## MnFeAu4Ag12 (P-1)
MACE-MPA-0 (machine-learned potential) results
Voigt–Reuss–Hill shear modulus: 26.31 GPa
Young's modulus (Voigt–Reuss–Hill average): 72.06 GPa
maximum zone-centre phonon frequency ω_max of the modelled cell: 163.1 cm⁻¹
energy of mixing ΔE_mix (reference states: MnAu2Ag6 and FeAu2Ag6, both in space group C2/m): 0.419 meV/atom
ν (Hill average): 0.369
v_L (polycrystal): 3.323 km s⁻¹

## MoIr6Rh (P-6m2)
r²SCAN results
near-Fermi-level density of states (DOS, window half-width ≈ 0.4 eV): 0.959 states/eV per atom

## hexagonal La3AgSnS7 (P6_3), Se incorporated on the S sublattice (site 2 of 3), site fraction 1/14
evGW@r²SCAN results
calculated widest gap in the density of states around E_F: 4.052 eV
calculated gap between the highest occupied and lowest unoccupied levels: 4.052 eV

## monoclinic Ge2SeTe (Cm), (010) surface plane, 6.1 Å thick
PBEsol results
calculated minimum direct energy gap: 0.752 eV

## monoclinic Ir7Rh3 (C2/m), (010) surface plane, 7.6 Å thick
HSE06 results
near-Fermi-level density of states (DOS, window half-width ≈ 0.2 eV): 1.277 states/eV per atom

## trigonal Al2BPAs2 (P3m1), Cd incorporated on the Al sublattice (next to 3 As and 1 P), site fraction 1/8
MS2 results
remark: doubtful: it includes the strain energy of another functional's geometry
energy of substitution: 2.0 eV

## Ca6IrAg5 (C2/m), Pt substituting for Ag (next to 8 Ca), 1 in 15
LDA results
near-Fermi-level density of states (DOS, window half-width ≈ 0.4 eV): 0.537 states/eV per atom

## orthorhombic La6HfSc2 (Immm)
PET-OMat-S (machine-learned potential) results
Voigt–Reuss–Hill shear modulus: 15.38 GPa
Young's modulus (Voigt–Reuss–Hill average): 39.57 GPa
maximum zone-centre phonon frequency ω_max of the modelled cell: 145.4 cm⁻¹
energy of mixing ΔE_mix (reference states: La2Sc and La2Hf, both in space group Immm): -2.820 meV/atom
ν (Hill average): 0.287
v_L (polycrystal): 2.850 km s⁻¹

## tetragonal K2NaZnF6 (I4/m), Rb incorporated on the K sublattice, site fraction 1/6
PBEsol results
energy of substitution: 0.0 eV

## orthorhombic WGe2 (Pnma), (100) surface plane, 12.7 Å thick
TM results
near-Fermi-level density of states (DOS, window half-width ≈ 0.2 eV): 0.508 states/eV per atom

## tetragonal LaNiFeAl2 (P4/nmm)
r²SCAN results
total magnetic moment per atom: 0.3 μB per atom

## Ga2Ge2TeS (P2/m)
r²SCAN+D3(BJ) results
CBM effective mass: 0.15 m_0

## tetragonal NaCdPS4 (I-4), (100) surface plane, 9.6 Å thick
HSE06 results
EA: 2.9 eV

## tetragonal Ca4SnTe5 (I4/mmm)
r²SCAN results
cell volume per atom: 33 Å3/atom

## rhombohedral Ta2RuNiSi2 (R3m), (11-20) surface plane, 10.2 Å thick
r²SCAN results
surface energy: 2.6 J m-2

## trigonal Zr3Ti3Ge2Si (P31m), neutral Ge-site vacancy, 27 atoms/cell
HSE06 results
near-Fermi-level density of states (DOS, window half-width ≈ 0.4 eV): 0.454 states/eV per atom

## tetragonal Fe2Ru4MgGa (P4/mmm)
r²SCAN results
near-Fermi-level density of states (DOS, window half-width ≈ 0.4 eV): 0.772 states/eV per atom
spin polarization near the Fermi level: 47.46 %
largest local magnetic moment (spin contribution): 2.955 μB

## Ag5Al (P-3m1), (10-10) surface, 10.0 Å film
r²SCAN results
near-Fermi-level density of states (DOS, window half-width ≈ 0.2 eV): 0.278 states/eV per atom

## orthorhombic CrPt5 (Amm2)
PBEsol results
lattice parameter along the a axis: 4.538 Å
b: 8.199 Å
lattice parameter c: 4.733 Å

## monoclinic In2Ga2SSe3 (Pm)
rev-vdW-DF2 results
cell volume per atom: 26 Å3/atom

## MgSc2MnO6 (R-3), (11-20) surface, 10.5 Å film
HSE06 results
largest local magnetic moment (spin contribution): 2.730 μB

## tetragonal NbV5W4 (P4/mmm), (110) surface plane, 8.6 Å thick
HISS results
calculated band gap E_g: 0.0 eV

## Zr6FeAs2 (P-62m)
PET-OMat-S (machine-learned potential) results
Voigt–Reuss–Hill shear modulus: 59.30 GPa
Young's modulus (Voigt–Reuss–Hill average): 152.1 GPa
elastic constant C11: 192.4 GPa
elastic constant C12: 76.39 GPa
elastic constant C13: 84.28 GPa
elastic constant C33: 174.3 GPa

## AuAg8 (I4/mmm), (100) surface, 8.6 Å film
r²SCAN results
electron work function: 4.1 eV